Formula & Symmetry & Case & Theory & Computed band gap [eV] \\
\hline
MnPdNiGa & I-4m2 & +2% biaxial strain in the (001) plane & DFT-PBEsol & 0.00 \\